{"compound": "C54-TiSi2", "system": "(001)-oriented surface, 4.3 Å thick film", "method": "PBE+rVV10L", "remark": "doubtful: it includes the strain energy of another functional's geometry", "surface energy σ [J m-2]": 2.07}
{"compound": "Si3C", "space_group": "#156", "system": "(11-20)-oriented surface, 6.7 Å thick film", "method": "r2SCAN meta-GGA", "electron affinity [eV]": 4.49}
{"compound": "Zn2Ti3O8", "space_group": "R-3m", "system": "neutral Zn-on-Ti antisite, 26-atom cell, from the pure elements", "method": "DFT (PBEsol)", "formation enthalpy [eV]": 8.31}
{"compound": "β-Si3N4", "space_group": "P63/m", "system": "(0001) surface, 7.3 Å film", "method": "DFT-LDA", "remark": "doubtful: it includes the strain energy of another functional's geometry", "surface energy σ [J m-2]": 3.07, "measured": "Si3N4 (phase not stated): mean surface energy 1.8 J/m² (clean powder)"}
{"compound": "In2AlSc4YN8", "space_group": "#6", "method": "SevenNet-l3i5 (machine-learned potential)", "compression modulus [GPa]": 165}
{"compound": "SnSiGe2", "space_group": "#156", "system": "neutral germanium vacancy (V_Ge) (site 2 of 6), 36 atoms per supercell", "method": "DFT (PBEsol)", "remark": "doubtful", "total spin magnetic moment of the cell [Bohr magnetons]": 0.436, "largest single-site spin moment (m_max) [Bohr magnetons]": 0.035}
{"compound": "Zn2Cd2S3Se", "space_group": "#6", "system": "neutral selenium self-interstitial (Se_i), 32 atoms per supercell", "method": "HSE06@PBE", "theoretical maximum bandgap in the neighbourhood of the Fermi energy [eV]": 1.935, "theoretical energy separation between the highest filled and lowest empty states [eV]": 1.935}
{"compound": "ZnMgGe2O6", "space_group": "#146", "system": "oxygen-site nitrogen (N_O) (3-fold site), 1-in-24 replacement", "method": "r2SCAN meta-GGA", "substitution energy E_sub [eV]": 4.93}
{"compound": "alpha-PtO2", "space_group": "#164", "system": "sheet, 4 ML", "method": "r2SCAN meta-GGA", "VBM depth below vacuum [eV]": 7.25}
{"compound": "Ga2PAs", "space_group": "#156", "system": "(11-20)-oriented surface, 7.8 Å thick film", "method": "DFT-LDA", "electron affinity [eV]": 3.98}
{"compound": "NbP", "space_group": "I41md", "system": "(110) surface, 7.0 Å film", "method": "DFT (PBEsol)", "average nearest-neighbor distance ⟨d_NN⟩ [angstrom]": 2.449, "separation of the film's two opposite outermost atomic planes [angstrom]": 5.966, "shortest interatomic distance [angstrom]": 2.377}
{"compound": "Zr2YLaO7", "space_group": "#74", "method": "r2SCAN meta-GGA", "remark": "doubtful", "hole conductivity effective mass (directional harmonic mean) [m0]": 0.888}